First-principles data

ordered BaTe₀.₇₅S₀.₂₅ in Pm3̄m
functional: r2SCAN+D3(BJ)
formation energy: -2.16 eV/atom

ordered PtSi₀.₅Ge₁.₅ in P3m1
functional: LDA
formation energy: -0.06 eV/atom

Li₄NI in R3̄m
functional: r²SCAN
formation energy: -0.80 eV/atom

NbVB₈ in C2/m
functional: PET-MAD-S 1.6 (machine-learned potential)
formation energy: -0.21 eV/atom

Mg₂NiPd in Fm3̄m
functional: vdW-DF-C09
formation energy: -0.39 eV/atom

Ga₄PAsSb₂ in Pmm2
functional: vdW-DF3-opt2
formation energy: -0.19 eV/atom

ScHf₄Cu in P4/mmm
functional: rVV10
formation energy: -0.04 eV/atom

Y2NiPtC in P4/mmm
functional: r2SCAN+rVV10
formation energy: -0.77 eV/atom

AgBaF₃ in Pm3̄m
functional: GGA-PBEsol
formation energy: -2.34 eV/atom

Cd8S2Te3Se3 in P1
functional: r2SCAN+SOC
remark: doubtful: it includes the strain energy of another functional's geometry
formation energy: -0.69 eV/atom

Hf₃ZrTi₂N₆ in P6̄m2
functional: MACE-MPA-0 (machine-learned potential)
formation energy: -1.71 eV/atom

Hf₃Ti₂In in Cmmm
functional: r²SCAN
formation energy: -0.09 eV/atom